Computed values

O1-NiO2, -3% uniaxial strain along [0001] by r2SCAN+D3(BJ) (remark: doubtful: two programs disagree under rVV10) => hole effective mass (harmonic mean over directions) 3.398 m0
BiLi6O8Ta in #42 by r2SCAN+SOC (remark: doubtful) => hole effective mass (harmonic mean over directions) 2.684 m0